DFT results

According to DD-PBE0 on HSE06 geometries, the Sr-Li pair (Sr_Hf–Li_i) in monoclinic hafnium dioxide (charge 0, spin 1/2, about C1 symmetry, nucleus: Hf with 7 O at 2.02 to 2.70 Å and 1 Li at 2.57 Å, 2.7 Å from the atom with the most spin) (remark: this charge is never the stable one; the isotropic part lacks core polarization) has an isotropic hyperfine coupling constant of ¹⁷⁷Hf of -15.3 MHz and a ¹⁷⁷Hf anisotropic hyperfine parameter b (A∥ = a + 2b) of -0.39 MHz.